{"compound": "VNbTa2N4", "space_group": "P3m1, trigonal", "system": "point defect W_Nb (site 2 of 2), 25% W", "method": "PBEsol", "density of states within about 0.4 eV of the Fermi energy [states/eV per atom]": 0.306}
{"compound": "Sn3SiGe4", "space_group": "P-43m, cubic", "method": "PBE", "density of states within about 0.4 eV of the Fermi energy [states/eV per atom]": 0.070, "arithmetic mean of the Voigt and Reuss shear moduli [GPa]": 33.16, "Young's modulus (Voigt–Reuss–Hill average) [GPa]": 81.62, "energy of mixing ΔE_mix (reference states: SiGe and SnGe, both in space group F-43m) [meV per atom]": 32.11, "Poisson's ratio νH in the Hill approximation": 0.231, "HV (empirical estimate) [GPa]": 5.007}
{"compound": "Mo3TiN4", "space_group": "P-3m1, trigonal", "method": "PBE", "density of states within about 0.4 eV of the Fermi energy [states/eV per atom]": 0.390}
{"compound": "NbTa4N5", "space_group": "Amm2, orthorhombic", "system": "point defect O_N (site 4 of 5), 20% O", "method": "PBE", "density of states within about 0.4 eV of the Fermi energy [states/eV per atom]": 0.263}
{"compound": "Sn2Si4C3Ge3", "space_group": "Pmm2, orthorhombic", "system": "point defect Ga_Si (next to 4 Ge), 1 in 8", "method": "LDA", "density of states within about 0.4 eV of the Fermi energy [states/eV per atom]": 0.109}
{"compound": "SiSn", "space_group": "Fm-3m", "method": "AM05", "remark": "doubtful", "density of states within about 0.4 eV of the Fermi energy [states/eV per atom]": 0.627}
{"compound": "NiCoTi2Si8", "space_group": "Cmmm, orthorhombic", "method": "r2SCAN", "density of states within about 0.4 eV of the Fermi energy [states/eV per atom]": 0.331}
{"compound": "ZrTi2SnTe8", "space_group": "P2/m", "method": "PBE", "density of states within about 0.4 eV of the Fermi energy [states/eV per atom]": 0.504}
{"compound": "L12 InAg3", "system": "point defect Ag_In×, 32-atom cell", "method": "LAK", "remark": "doubtful: the k-mesh, or the interpolation on it, may be too coarse", "density of states within about 0.4 eV of the Fermi energy [states/eV per atom]": 0.263}
{"compound": "fluorite-type Sn2Pt", "system": "point defect Ga_Sn, 1 in 16", "method": "PBE", "density of states within about 0.4 eV of the Fermi energy [states/eV per atom]": 0.344}
{"compound": "TiZrN", "space_group": "Cmmm, orthorhombic", "system": "point defect Se_N (next to 4 Ti and 2 Zr), 1 in 8", "method": "LDA", "density of states within about 0.4 eV of the Fermi energy [states/eV per atom]": 0.565}
{"compound": "Ca2Cd6SiGe", "space_group": "P4mm", "method": "revPBE+D3(BJ)", "density of states within about 0.4 eV of the Fermi energy [states/eV per atom]": 0.385}